DFT results

rhombohedral Sb2Te3 (R-3m), Ta on Sb's site
functional: r²SCAN+rVV10
dNN(Ta–Te) at q = +2: 2.81 angstrom
displacement of Ta from the lattice site in charge state +2: 0.19 angstrom
dNN(Ta–Te) at q = +1: 2.80 angstrom
displacement of Ta from the lattice site in charge state +1: 0.16 angstrom
dNN(Ta–Te) at q = 0: 2.81 angstrom
displacement of Ta from the lattice site in charge state 0: 0.17 angstrom

2H-MoTe2 (P6_3/mmc), Ta substituting for Mo
functional: DD-RSH-CAM
dNN(Ta–Te) at q = 0: 2.75 angstrom
displacement of Ta from the lattice site in charge state 0: 0.01 angstrom